First-principles data

crystal & symmetry & functional & remark & result \\
\hline
Tc2CoRu & Pmmn & DFT-r2SCAN & the magnetic order is undecided & maximum atomic magnetic moment μ$_{max}$ 0.51 μB; saturation magnetization 0.00 T; unsigned degree of spin polarisation at E$_{F}$ 0.00 %; ferromagnetic stabilization energy relative to the lowest competing magnetic order -0.7 meV per magnetic atom \\
FeNi$_{7}$O$_{8}$ & Fm$\bar{3}$m & r²SCANh & - & maximum atomic magnetic moment μ$_{max}$ 3.40 μB; saturation magnetization 0.16 T; ferromagnetic stabilization energy relative to the lowest competing magnetic order -113 meV per magnetic atom \\